When a C_Si center in RhSi [Pnma, no. 62] is calculated with LAK + defect scattering theory (remark: not checked against measurements; only the initial slope, as a whole at.% may add far less), the Δρ0,avg/c in the dilute limit is 75.3 μΩ cm per at.%. When gaseous MgH(OEt) (name: ethoxohydridomagnesium) is calculated with B2GP-PLYP-D3(BJ)//ωB97X-D3(BJ) (remark: not checked against measurements), the vertical IE is 9.57 eV, the adiabatic ionisation energy is 9.06 eV, the adiabatic electron affinity is 0.17 eV and the vertical photodetachment energy of the anion is 0.77 eV. We ran r2SCAN+rVV10 on Ni/graphene (single adatom) and found that its shortest distance to an C atom at the most stable adsorption site is 2.09 Å, its elevation above the unadsorbed surface's outermost atom at the energetically lowest site is 1.51 Å, its Bader charge at the most stable site is 0.49 e and its absolute Hirshfeld spin moment of the adatom at its most stable site is 0.00 Bohr magnetons. When the electron-impact fragmentation of Co(CO)2 gas into the anion Co(CO)⁻ and the cation CO⁺ is calculated with PBE0-D3(BJ)//ωB97X-D3(BJ) (remark: not checked against measurements; the double hybrid and the other functionals disagree), the minimum energy thermochemically required for the reaction at 0 K is 14.99 eV.